DFT results

* YInAlN3 in P-3m1, P-3m1 order with 33% unlike pairs: r2SCAN E_form -0.9 eV atom⁻¹
* Tl2Li2SnS4 in Ibam: PBEsol E_form -0.7 eV atom⁻¹
* ScAlN2 in C2/m, no. 12: PBEsol (remark: doubtful: it includes the strain energy of another functional's geometry) E_form -1.7 eV atom⁻¹
* SnMoSe4 in P-3m1: MACE-MPA-0 (machine-learned potential) (remark: doubtful: it includes the strain energy of another functional's geometry) E_form -0.3 eV atom⁻¹
* Li2TaNbO6 in R-3, no. 148: LDA E_form -3.0 eV atom⁻¹
* In3AlB2N6 in Cm, no. 8: PET-MAD-S 1.6 (machine-learned potential) E_form -0.3 eV atom⁻¹
* Cd2Ge2N3I3 in R3, no. 146: r2SCAN E_form 0.2 eV atom⁻¹
* Sc7GaN8 in R-3m, no. 166: PBEsol (remark: doubtful: it includes the strain energy of another functional's geometry) E_form -2.1 eV atom⁻¹
* Na3LiI4 in P-43m, no. 215: MACE-MPA-0 (machine-learned potential) E_form -1.4 eV atom⁻¹
* Na5Cl3Br2 in Immm, no. 71: PET-OMat-S (machine-learned potential) E_form -1.8 eV atom⁻¹
* Pb2BiTaO6 in Amm2: LDA (remark: doubtful: it includes the strain energy of another functional's geometry) E_form -1.9 eV atom⁻¹
* Eu3Ga in Fm-3m: PBEsol E_form -0.2 eV atom⁻¹